First-principles data

Formula & Space group & Case & Method & Remark & Result \\
\hline
α-cristobalite SiO2(101) slab bearing 4.9 single silanols (≡Si-OH) per square nanometer of surface & - & band of the Si-O stretch of OH bonded to Si (mixed with the motion of the slab's own bonds; 3 modes per cell) at the reacting site after the step O-H* + HfBr4 → O-HfBr3* + HBr, 1.6 nm² cell & PBEsol & such values missed their lab check in r2SCAN+rVV10; the product may have lower forms & ω_harm (intensity-weighted mean) 955 cm⁻¹ \\
monoclinic hafnia & P2_1/c & copper–calcium defect pair (Cu_{i}–Ca_{Hf}), charge 0, spin 1/2, about C1 symmetry, nucleus: Cu with 4 O at 1.90 to 1.94 Å, 1 Ca at 2.52 Å and 1 Hf at 2.58 Å, part of the defect and with the most spin & DD-PBE0 on HSE06 geometries & transition-metal guests' couplings missed their lab check; the orbital term is left out, and may be large & dipolar ⁶³Cu hyperfine coupling A_dip (A∥ = A_iso + 2A_dip) -256 MHz \\
Al(CH3CH(CH2)CH3)2Cl adsorbate on the Al-terminated ZrAl3(110) surface (D0₂₃ structure) & - & - & optB88-vdW//rev-vdW-DF2 & the same calculation in rev-vdW-DF2 missed its lab check; some starts fell apart, so it may be short-lived & E_ads (negative if bound) -1.67 eV; ΔEf [Al(s), CH4(g), HCl(g), H2(g) reference] 2.10 eV \\
Si self-diffusion along the Σ7 (321)[-111] symmetric tilt grain boundary in diamond-cubic Si & - & charge 0 & PBEsol & not checked against measurements & vacancy migration barrier along [-111] (Si vacancy) 2.04 eV; vacancy migration barrier along [1-45] (Si vacancy) 2.04 eV; Si self-interstitial migration energy along [-111] 0.93 eV; Si self-interstitial migration energy along [1-45] 1.02 eV \\
B at the coincidence interface of Ir(111) with TiN(001) & - & one solute atom per 1.02 nm², matched at 16:11 surface cells, rotated by 4.3°, TiN strained by 3.6% and 0.3% & PBEsol & the same calculation in r2SCAN missed its lab check; an idealized interface, with no sites tried inside the TiN & change in Griffith work of interfacial separation per solute atom (Rice-Wang, negative if embrittling), solute on the TiN fracture surface 3.45 eV \\
alpha-gallium(III) nitride & - & gallium-site potassium (KGa), charge +1, spin 3/2, about Cs symmetry, nucleus: Ga with 4 N at 1.92 to 1.94 Å, 1.94 Å from the atom with the most spin, mean of 4 alike & r2SCAN on HSE06 geometries & a state with opposed spins is lower; the ground state is unsure; the isotropic part lacks core polarization; in a test radical the isotropic part was over 25% off the all-electron value & Fermi contact term for ⁶⁹Ga -31.2 MHz; axial hyperfine coupling constant b of ⁶⁹Ga (with A∥ = a + 2b) 0.54 MHz \\
cubic InP (indium(III) phosphide) & F-43m & Sb substituting for P at the In core of a 30° Shockley partial, Burgers vector 1/6⟨112⟩, line along ⟨110⟩, glide plane (111), core structure: glide set, with its core atoms paired along the line, one defect per 16.7 Å of line & r2SCAN & - & nearest-neighbor distance of Sb in bulk, q = 0 2.75 Å; Löwdin charge of Sb in the bulk, charge state 0 -0.02 e; relaxation volume Ω_rel in the bulk for charge state 0 16.2 Å3 \\
Ge(100)-p(2×2) (clean, buckled dimers) & - & band of the symmetric C-H stretch of CH3 bonded to N (5 modes per cell) at the reacting site after the step Hf(NMe2)4 → Hf(NMe2)3* + NMe2*, 1.3 nm² cell & PBEsol & another conformer than in r2SCAN+rVV10; the product may have lower forms & ω_harm (intensity-weighted mean) 2857 cm⁻¹ \\
Au/hydroxylated α-Al2O3(0001) (single adatom, 15.3 bridging OH per nm²) & - & - & r2SCAN+rVV10 & - & shortest adatom–O bond length at the global-minimum site 2.23 Å; adsorption height at the most stable site, measured from the clean surface's topmost atom 1.34 Å; q_Bader at the most stable adsorption site -0.14 e; adatom local spin magnetic moment, magnitude, by Hirshfeld analysis at the energetically most favorable site 0.79 μ_B \\
amorphous Ga-Zn-O with Ga:Zn = 5:1 & - & O atom (bonded to 2 Ga and 1 Zn; 2.93 Å from the defect) at interstitial H (charge -1; as H on metal; nearest metals Zn at 1.7 Å, Ga at 1.7 Å, Zn at 2.5 Å, Ga at 2.9 Å and Ga at 3.1 Å) & LAK on r2SCAN geometries & such values missed their lab check; a learned potential made the glass; usually not the lowest form at this charge & electric quadrupole coupling constant C_Q of the O-17 nucleus 4.93 MHz \\
Ta at the Σ11 (332)[1-10] symmetric tilt grain boundary in fcc Cu & - & one solute atom per 1.20 nm² & r2SCAN & this method missed its lab check & segregation energy at the most stable site, relative to a substitutional site in bulk Cu (negative = favorable segregation) -0.42 eV \\
4H-silicon carbide & - & silicon-site zinc (ZnSi), 4H polytype, hexagonal (h) Si site, charge -1, 1 unpaired electron, no free-carrier scattering, 1e20 defects/cm³ & r2SCAN + T-matrix and Boltzmann transport & this method missed its lab check on dopants that give free carriers; the defect's scattering is probably a little low; leaves out scattering by the defect's spin or reorientation; rough, as its electronic state depends on the k-points & κL (⊥ c, 300 K) 186 W m-1 K-1; c-axis lattice thermal conductivity κL at 300 K 169 W m-1 K-1 \\
SiFCH3 on ZrSi2(021) (axes c < a < b), Si termination & - & - & RPBE//rev-vdW-DF2 & the same calculation in rev-vdW-DF2 missed its lab check & formation energy referenced to gas-phase CH4, SiH4, HF and H2 -1.11 eV \\
reaction chd* → cyclo[CH2CHCHCHCHCH]* + H* on Ru(0001) precovered with 2.9 CH2CHCH2 per nm² & - & 1.02 nm² cell, chd: 1,3-cyclohexadiene & rev-vdW-DF2 & this method missed its lab check on clean surfaces' barriers; any barrier to entering the layer is left out & saddle-point energy with respect to the gaseous reactant -1.55 eV \\
a-InGaZnO (In:Ga:Zn = 5:1:6) & - & O atom (bonded to 1 In, 1 Ga and 2 Zn; 2.88 Å from the defect) at interstitial H (charge -1; as a hydroxyl; nearest metals Zn at 2.3 Å, In at 2.5 Å, Ga at 2.8 Å, In at 3.0 Å and Zn at 3.2 Å) & r2SCAN & such values missed their lab check; a learned potential made the glass; it may ionize in a larger cell; metals trap two of the electrons, and in HSE06 such forms are almost never as stable as charge +1; includes a lasting rearrangement of the glass & electric quadrupole coupling constant C_Q of the O-17 nucleus -2.05 MHz; quadrupole asymmetry parameter η 0.41 \\
O vacancy near the SiO2/Si0.75Ge0.25(110) interface, with Si0.75Ge0.25 strained to Si & - & 0.1 Å into the Si0.75Ge0.25 from interface 1, total charge +1, reaction: Si-H-Si → Si-Si + H on a nearby anion & HISS & one path at one site in one model; not checked against measurements & activation barrier in the forward direction 2.12 eV \\